HSE06 run on zinc-blende ZnS (F-43m), Be migration by the interstitial mechanism, path: the lowest for long-range travel, charge +2 (remark: not checked against measurements) finished: migration barrier Em = 1.38 eV, volume of migration, defined as +∂Em/∂p = 0.7 Å3, biaxial strain sensitivity of the activation energy for migration, (001) plane, tension positive, signed minimum over orientations = -11 meV/%, strain derivative of the migration barrier for biaxial strain in the (001) plane (tensile positive), maximum over orientations = 6 meV/%, minimum strain derivative of the migration barrier over orientations, uniaxial stress along [110] (tensile strain positive) = -27 meV/%, maximum strain derivative of the migration barrier over orientations, uniaxial stress along [110] (tensile strain positive) = 24 meV/%